{"compound": "Bi2 Ir1 (110)", "space_group": "#12", "system": "7.8 Å slab", "method": "r²SCAN", "work function [eV]": 4.4}
{"compound": "Hf3Ti2TaN6", "space_group": "C2/m", "system": "(010) surface, 4.7 Å film", "method": "HISS", "work function [eV]": 3.2}
{"compound": "Ge1 Mo2 Si3 (110)", "space_group": "#99", "system": "4.6 Å slab", "method": "mBEEF", "work function [eV]": 4.4}
{"compound": "Hf2 In1 Zn1", "system": "(110)-oriented film, approximately 8 Å thick, with Al on the outermost In sites", "method": "HISS+SOC", "work function [eV]": 4.0}
{"compound": "SrMg2SnSi", "space_group": "I4mm", "system": "(100) surface, 9.2 Å film", "method": "DFT-LDA", "work function [eV]": 3.0}
{"compound": "Nb1 S8 Sn1 Ti2", "space_group": "#5", "system": "freestanding sheet, 3 monolayers", "method": "rev-vdW-DF2", "work function [eV]": 5.9}
{"compound": "Bi1 In1 S2 (100)", "space_group": "#11", "system": "12.5 Å slab", "method": "r²SCAN", "work function [eV]": 4.5}
{"compound": "Cu1 Ga4 Ni2 Y1 (11-20)", "space_group": "#166", "system": "6.1 Å slab", "method": "HSEsol", "work function [eV]": 4.4}